[r2SCAN] LiMgHgBi intermetallic in F-43m (remark: doubtful: the gap is so narrow that the bands may be inverted): CBM effective mass = 0.07 mₑ